DFT results

Task: estimate the HSE result for a germanium vacancy in Rb2GeS3 (space group C2/m, #12).
Answer: (+/2+) thermodynamic transition level above the valence band edge 0.60 eV

Task: estimate the r2SCAN+rVV10 result for tribasic copper chloride (space group P21/m, #11) (at 300 K).
Answer: κ-weighted median phonon group velocity for transport along the most conductive direction 2.4 km/s and median lifetime of heat-carrying phonons along the direction of highest thermal conductivity 5.2 ps

Task: estimate the r²SCAN result for Sr8AgSn2 (space group C2/m, #12).
Answer: average Bader volume of Sr 29.7 Å3, average Bader volume of Ag 71.8 Å3 and average Bader volume of Sn 67.3 Å3

Task: estimate the r2SCAN with HSE06 band edges result for niobium on the copper site in CuNb3O8 (space group P21/c, #14).
Answer: (0/2+) thermodynamic transition level above the valence band edge 1.34 eV and (0/2+) thermodynamic transition level below the conduction band edge 0.43 eV

Task: estimate the r2SCAN+rVV10 result for HgCd2S3 (space group Cmc21, #36).
Answer: root-mean-square displacement of Hg along one axis at 298 K 0.176 Å, root-mean-square displacement of Cd along one axis at 298 K 0.143 Å and root-mean-square displacement of S along one axis at 298 K 0.129 Å

Q: What does r²SCAN give for Pt2RhSn (space group P4/mmm)?
A: The width of the hyperbolic frequency range is 0.00 eV.

Task: estimate the r2SCAN+rVV10 shifted to the HSE06 gap result for Rb4Hf3S14 (space group C2/c, #15).
Answer: direct-transition absorption onset at α = 10 × 10⁴ cm⁻¹ 3.62 eV

Task: estimate the r²SCAN result for NbRh6Ir2 (space group C2/m, #12).
Answer: magnitude of the Ir quadrupole coupling constant 49.1 MHz and highest nuclear quadrupole resonance frequency of iridium 24.9 MHz

Task: estimate the r2SCAN with HSE06 band edges result for Al on Zr's site in Ba6SrZr(BO3)6 (space group R-3) (in the growth that favours it most) (remark: further charges may be stable).
Answer: formation energy at the VBM for charge state 0 0.48 eV

Task: estimate the r2SCAN with HSE06 band edges result for sulfur on the oxygen site in Cd5OS4 (space group I-4m2, #119) (remark: Its formation energy is below zero at every Fermi level, so either the crystal takes up this defect in bulk, or a competing phase that would limit it isn't listed).
Answer: (0/+) thermodynamic transition level above the valence band edge 0.17 eV

Q: What does r²SCAN give for V4Cr3Ir (space group P4/mmm, #123)?
A: The EFG asymmetry parameter η at the V site is 0.71, the principal component of the electric field gradient at the iridium site is 3.88 ×10²¹ V/m² and the EFG asymmetry parameter η at the Ir site is 0.00.

Task: estimate the r2SCAN+rVV10 result for KAuS (space group Cmcm, #63).
Answer: magnitude of the Au quadrupole coupling constant 716 MHz and highest nuclear quadrupole resonance frequency of gold 358 MHz

Task: estimate the r2SCAN with HSE06 band edges result for F on O's site in tetragonal YNbO4 (space group I41/a).
Answer: (0/+) thermodynamic transition level below the conduction band edge 1.15 eV

Task: estimate the r²SCAN result for Fe3Al2Si (space group P-3m1, #164).
Answer: lowest plasmon frequency 21.23 eV

Task: estimate the r2SCAN+rVV10 with HSE06 band edges result for C2/c Bi2Se3O10(110) on C2/c CaAl4O7(11-1) (remark: this method missed its lab check).
Answer: electron barrier from CaAl4O7 into Bi2Se3O10 -2.35 eV

Q: What does r²SCAN give for PtAlIrO6 (space group P-31c)?
A: The principal component of the electric field gradient at the iridium site is 16.9 ×10²¹ V/m² and the EFG asymmetry parameter η at the Ir site is 0.00.

Q: What does r2SCAN+rVV10 give for Cs2HgO2 (space group I4/mmm, #139)?
A: The magnitude of the Hg quadrupole coupling constant is 766 MHz and the highest nuclear quadrupole resonance frequency of mercury is 383 MHz.

Q: What does HSE give for 4H-BaRhO3 (space group P63/mmc)?
A: The calculated band gap is 0.82 eV.

Task: estimate the HSE06 with spin–orbit coupling result for positive charge carriers (holes) in ordered Ba0.5Sr1.5Si (space group Pmc21, #26).
Answer: S at carrier concentration 1e+21 cm⁻³ and T = 600 K 87 μV/K

Task: estimate the r²SCAN result for YAgO (space group Cmce).
Answer: T_vis of a 10 nm film 58 %

Q: What does r2SCAN with spin–orbit coupling give for V2Zn3 (space group I4/mmm, #139)?
A: The magnetic anisotropy constant K is 0.0076 MJ/m³ and the magnetocrystalline anisotropy energy is 0.0016 meV per magnetic atom.

Q: What does r²SCAN give for the Mössbauer hyperfine parameters of 197Au in Sc4Ni2PdAu (space group R-3m, #166)?
A: The electric quadrupole splitting at the gold nucleus is -0.05 mm/s, the principal component of the electric field gradient at the gold site is -0.48 ×10²¹ V/m² and the EFG asymmetry parameter η at the Au site is 0.00.

Task: estimate the r2SCAN+U result for CaMnRuO6 (space group P312, #149).
Answer: rms vibrational amplitude of calcium in the c direction at 298 K 0.081 Å, rms vibrational amplitude of calcium in a direction perpendicular to c at 298 K 0.096 Å, rms vibrational amplitude of manganese in the c direction at 298 K 0.086 Å, rms vibrational amplitude of manganese in a direction perpendicular to c at 298 K 0.074 Å, rms vibrational amplitude of ruthenium in the c direction at 298 K 0.079 Å and rms vibrational amplitude of ruthenium in a direction perpendicular to c at 298 K 0.072 Å

Q: What does r²SCAN give for CaCo2GeAs (space group I4mm, #107) (remark: The state that began with all its spins parallel has moments of quite other sizes, and lies 10 meV per spin above this order in r2SCAN, which is far less than in the model. So its spins don't follow the model, and none of these values can be relied on)?
A: The Néel point is 127 K, the magnetic transition temperature (MFA) is 198 K, the Θ_CW is -179 K, the bandwidth of the spin-wave dispersion is 207 meV and the max. magnon speed is 98 km/s.